Simulation summary

SiGeBi$_{2}$Te$_{6}$ (P31m, No. 157) by BEEF-vdW → formation energy -0.18 eV per atom